Simulation summary

Calculations on Ru(dmbd)(CO)3 adsorbed on Al-terminated RuAl(100) precovered with 1.2 dmbd per nm² (1.61 nm² cell, dmbd: 2,3-dimethylbutadiene) with optB88-vdW//rev-vdW-DF2 (remark: the same calculation in rev-vdW-DF2 missed its lab check on clean surfaces) yield an E$_{ads}$ (negative if bound) of -1.59 eV.

Calculations on the reaction MoH2(EtCp)2* → MoH2(EtCp)* + (EtCp)* on Mo(110) precovered with 9.1 H per nm² (1.75 nm² cell) with RPBE//rev-vdW-DF2 (remark: an adsorbate's ring lies on the surface, and has nearly left its metal; only an estimate, as no saddle converged) yield an activation energy from the adsorbed reactant of 0.45 eV.

Calculations on Nb2/Pt(111) (lowest form found, unreacted with the surface) with RPBE (remark: the same calculation in r2SCAN+rVV10 missed its lab check) yield an E$_b$ = [n E$_{adatom}$/slab − E$_{cluster}$/slab − (n − 1) E$_{slab}$]/n of -0.45 eV, an adatom detachment energy (one atom, final state an isolated adatom) of -0.91 eV, an energy per metal atom referenced to the bulk phase of the metal of 0.31 eV and an E$_b$/n relative to isolated gas-phase atoms (positive = bound) of 6.07 eV.

With HSE06 hybrid DFT, we obtain for oxygen interstitial near the heterointerface of an amorphous HfO$_2$ film on amorphous InGa$_3$Zn$_2$O$_8$ (0.4 Å into the amorphous InGa3Zn2O8 from interface 2, bonded to 1 Ga + 1 Hf + 1 O at charge 0, bonded to 1 Ga + 2 Hf + 1 Zn at charge -2, Fermi level at the VBM of amorphous InGa3Zn2O8, against O2 molecules) (remark: one site in one model; not checked against measurements) a formation energy, charge state 0 of 0.62 eV, a formation energy, charge state -1 of 2.89 eV and a formation energy, charge state -2 of 4.49 eV.

Calculations on interstitial Si near the interface of HfO2/SiO2 on Si(001) (1.3 Å into the amorphous HfO2 from interface 2, the first interface of SiO2 with HfO2, bonded to 1 Hf + 3 O at charge +2, bonded to 3 O + 1 Si at charge 0, Fermi level at the VBM of Si, against Si) with HSE06 hybrid DFT (remark: one site in one model; not checked against measurements) yield a formation energy, charge state 0 of 2.75 eV.

Calculations on an O atom (of a hydroxyl; neighbours In at 2.17 Å (which has 6 O), In at 2.21 Å (6 O), In at 2.63 Å (5 O); H at 0.972 Å; 0.97 Å from the defect) at an O vacancy with two H 2.2 and 4.7 Å away (charge +2; as one H on metal and a hydroxyl; the missing O was bonded to 2 In, 1 Ga and 1 Zn; the metals nearest to the vacant site are Zn at 2.0 Å, Ga at 2.1 Å, In at 2.5 Å, In at 2.9 Å and Ga at 3.2 Å) in non-crystalline In–Ga–Zn oxide with [In]:[Ga]:[Zn] = 1:2:1 with HSE06 ΔSCF on r2SCAN geometries (remark: a learned potential made the glass; without the cell's charged background, about 0.2 eV higher per unit of positive charge) yield a ΔBE(O 1s) relative to the O mean in the defect-free film of 1.42 eV.

Calculations on the recoil ejection of O from the surface of rearranged form of bare β-Ga2O3(010) (kick 25° from the outward normal at a random open azimuth to the O atom, which has 2 O-Ga bonds to the surface and is outermost, 1.37 nm² cell at 0 K, one trajectory after a recoil of 9.37 eV) with r2SCAN molecular dynamics yield an E$_⊥$(O) at t = 73.08 fs of 0.52 eV.

Calculations on Hf on Al's site next to Si on Al's site in α-Al2O3 (space group R-3c) (charge -2, atom: Al with 3 O at 1.79 Å, 2.4 Å from the defect) with PBEsol ΔSCF on r2SCAN geometries (remark: such values missed their lab check, which had only other elements) yield a binding-energy shift of the Al 2p photoemission peak from its position in the defect-free material of -1.62 eV.